DFT results

The $\mathrm{Ca_{Al}}$-$\mathrm{Ca_{Al}}$ complex in wurtzite AlN (space group P6$_3$mc) (charge 0, spin 1, about C1 symmetry, nucleus: Al with 4 N at 1.86 to 1.90 Å, 3.81 Å from the atom with the most spin) was studied in r²SCAN on HSE06 geometries, where its e²qQ/h of ²⁷Al equals 5.41 MHz and its local spin population from Voronoi analysis equals -0.005 electrons.